Compound	System	Method	d(Mo–O) in the adsorbate [Å]
MoO(acac) adsorbed on Mo(321)	acac: acetylacetonate	rev-vdW-DF2	2.03